Computed values

| Compound | Case | Functional | Remark | Result |
|---|---|---|---|---|
| In at the fcc Cu Σ19(331)[1$\bar{1}$0] symmetric tilt grain boundary | replacing the most tightly squeezed copper atom, one solute atom for every 1.11 nm² | r²SCAN | this method missed its lab check | segregation energy from a substitutional site in bulk Cu (negative if bound) 0.29 eV |
| reaction Ru(dmbd)(CO)3* + O* → Ru(dmbd)(CO)2* + CO2* on Ru(10-15) precovered with 5.9 O per nm² | 1.69 nm² cell, dmbd: 2,3-dimethylbutadiene | r2SCAN+rVV10//rev-vdW-DF2 | the same calculation in rev-vdW-DF2 missed its lab check on clean surfaces' barriers; the layer rearranges into a higher form than its reference, and a lower one may exist; the search may have missed a lower arrangement of the layer | activation barrier from the separately adsorbed reactants 1.13 eV |
| a-InGaO (In:Ga = 1:5) | Ga atom (bonded to 4 O; 2.68 Å from the defect) at an O vacancy holding one H (charge -1; as H on metal; the missing O was bonded to 1 In and 2 Ga; nearest metals Ga at 1.4 Å, Ga at 1.6 Å, In at 2.4 Å, Ga at 2.9 Å and Ga at 3.4 Å) | r²SCAN | such values missed their lab check; a learned potential made the glass; metals trap two of the electrons, and in HSE06 such forms are almost never as stable as charge +1 | quadrupole coupling C_Q of ⁷¹Ga 22.5 MHz; field-gradient asymmetry η 0.85 |
| α-cristobalite SiO2(101) with 4.9 single silanols per nm² | band of the Si-O stretch of O bonded to Hf and Si (mixed with the Hf-O stretch of O bonded to Hf and Si; one mode per cell) at the reacting site after the step O-SiMe3* + HfCl4 → O-HfCl3* + SiMe3Cl (earlier: SiMe3(NMe2) binds at O-H and loses NMe2 as HNMe2), 1.6 nm² cell | GGA-PBEsol | such values missed their lab check in r2SCAN+rVV10; the product may have lower forms | harmonic wavenumber 1010 cm-1 |
| CoCp(CO)2 adsorbed on bare GaN(10-10) | molecular adsorption, coverage 1.01 nm⁻² | RPBE-D3//r2SCAN+rVV10 | not checked against measurements | adsorption energy (negative if bound) -2.29 eV |
| surface-hydroxylated (0001) α-Al$_{2}$O$_{3}$ (areal density of bridging OH = 15.3 nm⁻²) | Nb atom (bonded to 5 Cl, and to O of the surface) of intact adsorbed NbCl5, coverage 0.73 × 10¹⁴ cm⁻² | HSE06 ΔSCF on r2SCAN+rVV10 geometries | its lab check passed, but had no case like this; its calibration, in a metal, may not carry over; a bond of the surface opens; less sure, as electrons probably drifted into a level that the hole pulls down; less sure for a transition metal in a compound | core-level Nb 3d5/2 binding energy (from the vacuum level of the adsorbate-free surface, calibrated to one measured line) 212.27 eV |
| SiO$_{2}$ on strained Si$_{0.75}$Ge$_{0.25}$(001), lattice-matched in-plane to Si | Si dangling bond (backed by two Si and one Ge, a centre of the Pb family) with added O near the interface, 0.9 Å from interface 1 on the Si$_{0.75}$Ge$_{0.25}$ side | HISS | one site in one model; the site was built around H, so may be tight; a lower structure may be missing; the passivant also bonds to other atoms; includes a wider rearrangement of the stack; not checked against measurements | binding energy (positive if bound) relative to a free O atom (charge +1 before and after) 7.86 eV; binding energy (positive if bound) relative to a free O atom (Fermi level at the VBM of Si0.75Ge0.25) 7.71 eV |
| pristine Ir(111) | band of the rock of CH3 bonded to C (mixed with the wag of CH2 bonded to C and Zn; the 2nd highest in wavenumber of 3 such; one mode per cell) at the reacting site before the step ZnEt* → Zn* + Et* (earlier: ZnEt2 dissociates at its bond to Et), 1.0 nm² surface cell | r2SCAN+rVV10 | noisy force constants | share of the named motion in the band 48 % |
| Zn_Si defect near the interface between amorphous SiO$_{2}$ and the amorphous InGaZnO$_{4}$ beneath it | site in the amorphous SiO$_{2}$ film, 1.0 Å off interface 1, CN = 4 (O) | HSE | one site in one model | net spin moment (charge state +1) 1 μB; length of the Zn atom's shortest bond, to O (charge state +1) 1.784 Å; intrinsic atomic orbital (IAO) charge of the Zn atom (charge state +1) 1.50 e; largest Hirshfeld spin of one atom, on O (charge state +1) 0.56 μB |
| regular C-O bond near the SiO$_{2}$/4H-SiC(1$\bar{1}$00) interface | 0.4 Å into the amorphous SiO2 from interface 1, total charge 0, reaction: C-O + H2O → C-OH + H-O | r2SCAN+rVV10 | one path at one site in one model; may include a change elsewhere in the stack; the reactants have a lower arrangement; not checked against measurements | forward barrier 1.83 eV |
| a-InGaO (In:Ga = 2:1) | O atom (bonded to 3 In and 1 Ga; 3.83 Å from the defect) at an O vacancy holding one H (charge -1; as H on metal; the missing O was bonded to 2 In and 1 Ga; nearest metals Ga at 1.8 Å, In at 2.0 Å, In at 2.4 Å, In at 3.4 Å and In at 3.5 Å) | LAK on r2SCAN geometries | such values missed their lab check; a learned potential made the glass; it may ionize in a larger cell; metals trap two of the electrons, and in HSE06 such forms are almost never as stable as charge +1; includes a lasting rearrangement of the glass | quadrupole coupling C_Q of ¹⁷O -3.48 MHz |
| amorphous 2:3:1 indium-gallium-zinc oxide | In atom (neighbours O at 2.12, 2.15, 2.15 and 2.30 Å; H at 1.82 Å; nearest metal Zn at 3.04 Å; 1.82 Å from the defect) at interstitial H (charge -1; as H on metal; nearest metals In at 1.8 Å, Ga at 1.9 Å, In at 2.5 Å, Zn at 2.6 Å and In at 3.2 Å) | r2SCAN ΔSCF | not checked against measurements; a learned potential made the glass; usually not the lowest form at this charge; without the cell's charged background, about 0.2 eV higher per unit of positive charge | core-level In 3d binding-energy shift (relative to its element's mean in the defect-free film) 0.59 eV |
| C replacing O, plus added H, near the interface of an amorphous Al$_{2}$O$_{3}$ layer on amorphous InGa$_{3}$Zn$_{2}$O$_{8}$ | 1.0 Å into the a-InGa$_{3}$Zn$_{2}$O$_{8}$ from interface 1 | TASK | one site in one model; shallow levels aren't counted; the passivant doesn't stay bonded at the defect; includes a wider rearrangement of the stack; its depth differs with its charge | stable charge with the Fermi level at the VBM of amorphous InGa3Zn2O8 7 e; stable charge with the Fermi level at the CBM of amorphous InGa3Zn2O8 -1 e |
| a-InZnO (In:Zn = 1:1) | O atom (neighbours Zn at 1.93 Å (which has 3 O), In at 2.19 Å (6 O), In at 2.20 Å (6 O), In at 2.32 Å (5 O); 2.56 Å from the defect) at an O vacancy (charge +2; the missing O was bonded to 2 In and 2 Zn; nearest metals Zn at 2.4 Å, In at 2.5 Å, Zn at 2.7 Å, In at 2.8 Å and Zn at 2.9 Å), broadening = 1 eV, energy calibrated to expt. ZnO peak | LAK with a full core hole on r2SCAN geometries | not checked against measurements; a learned potential made the glass | peak cross-section of the O K-edge absorption (1st of 5 peaks) 0.95 Mb; peak cross-section of the O K-edge absorption (2nd of 5 peaks) 0.70 Mb; peak cross-section of the O K-edge absorption (3rd of 5 peaks) 0.61 Mb; peak cross-section of the O K-edge absorption (4th of 5 peaks) 0.64 Mb; peak cross-section of the O K-edge absorption (5th of 5 peaks) 0.42 Mb |
| amorphous SiO$_{2}$ with an orthorhombic Hf$_{0.5}$Zr$_{0.5}$O$_{2}$(100) overlayer | added F atom (bonded to 1 Zr at 2.07 Å and 1 Hf at 2.08 Å with an angle of 116°; 0.2 Å into the orthorhombic Hf0.5Zr0.5O2 from the interface) at an O vacancy with added 2 F (charge +1; spin moment 1 μB; at the interface) in a stack | HSE | one small model of the interface; the alloy is an ordered stand-in | intrinsic-atomic-orbital (IAO) charge of F (ground state) -0.47 e |
| RuO4 adsorbed on bare MgO(100) | coverage 0.71 per nm², intact | RPBE-D3//r2SCAN+rVV10 | not checked against measurements; the gap nearly closes, so it's sensitive to the cell and method | adsorption energy (negative if bound) -0.94 eV |